formula & system & method & remark & result \\
\hline
fluorine-terminated germanium (111) with one Ge-F bond per top-layer atom & etch step (*Ge)2GeF2 + H2O(g) → (*Ge)GeF2(OH) + *GeH (H2O breaking the Ge-Ge back bond; once the site has reacted with 1 F2), simulation cell of 1.25 nm² & transition-state theory on HSE06-D3(BJ)//r2SCAN+rVV10 with a ωB97M-V cluster correction & r2SCAN+rVV10 missed its lab check on barriers; an adsorbed atom starts beneath the surface & log10 of the reaction rate per free site in s⁻¹ from the gas phase at 1 Torr and 25 °C -10.8; log10 of the reaction rate per free site in s⁻¹ from the gas phase at 1 Torr and 250 °C -5.2; log10 of the reaction rate per free site in s⁻¹ from the gas phase at 1 Torr and 600 °C -2.1; log10 of the rate constant in s⁻¹ for reaction from the adsorbed state at 25 °C -7.0; log10 of the rate constant in s⁻¹ for reaction from the adsorbed state at 250 °C 1.4; log10 of the rate constant in s⁻¹ for reaction from the adsorbed state at 600 °C 5.9 \\
dried amorphous SiO2, with strained, exposed Si and 1.4 free OH per nm² & reaction O-H* + Si2Cl6 → O-Si(SiCl3)Cl2* + HCl (first ligand exchange; SiCl3 = trichlorosilyl), in-plane supercell area of 1.45 nm² & transition-state theory on rev-vdW-DF2//r2SCAN+rVV10 & r2SCAN+rVV10 missed its lab check on barriers; one patch of a glass that a learned potential made & log10 of the reaction rate per free site (s⁻¹) from the gas phase at 1 Torr and 100 °C -3.5; log10 of the reaction rate per free site (s⁻¹) from the gas phase at 1 Torr and 200 °C -3.0; log10 of the reaction rate per free site (s⁻¹) from the gas phase at 1 Torr and 300 °C -2.7; log10 of the reaction rate per free site (s⁻¹) from the gas phase at 1 Torr and 400 °C -2.4 \\